OFR2 run on TaSi2 in P3112, Re substituting for Si, 1 in 18 (remark: doubtful: it includes the strain energy of another functional's geometry) finished: substitutional energy = 2.19 eV